Calculated properties

[DFT-LDA] ScBiSb2Se2Te4 in Pm (remark: doubtful: it includes the strain energy of another functional's geometry): mixing energy relative to ScSb3Se2Te4 and ScBi3Se2Te4 in the Pm structure = -4.415 meV per atom